Calculated properties

In experiments on Ga2O3 (R-3c), the smallest direct gap is 5.3 eV (α (corundum)) and the band gap is 5.1 eV (α, corundum).
Task: estimate the HSE06 result for α-gallium sesquioxide.
Answer: calculated Eg^dir 4.87 eV and calculated band gap in the presence of spin-orbit coupling 4.63 eV

Task: estimate the GW (G0W0@r²SCAN) result for Na₂ZrSe₃ [C2/m, No. 12].
Answer: calculated Eg^dir 2.76 eV, VBM quasiparticle weight Z 0.76, quasi-particle pole strength at the conduction band bottom 0.76, calculated band gap in the presence of spin-orbit coupling 2.49 eV and calculated Eg^dir (with SOC) 2.73 eV

Task: estimate the HSE06 result for SrGaAlSe₄ [P4/nbm, No. 125].
Answer: calculated Eg^dir 3.08 eV and calculated band gap in the presence of spin-orbit coupling 2.72 eV

Q: What does HSE06 give for C13H10O5 [P-1]?
A: The calculated Eg^dir is 3.85 eV and the calculated band gap in the presence of spin-orbit coupling is 3.85 eV.